Calculated properties

Compound & Symmetry & Theory & Long-wavelength refractive index & Electronic contribution to the dielectric constant & Real refractive index (589 nm) & Birefringence in the long-wavelength limit & Optical anisotropy Δn (589 nm) & Direct optical absorption onset E$_{onset}$ at 1 μm⁻¹ [eV] \\
\hline
Rb2RhTe3O12 & R-3m & r²SCAN shifted to the HSE06 gap & 2.10 & 4.43 & 1.77 & 0.205 & 1.179 & 1.83 \\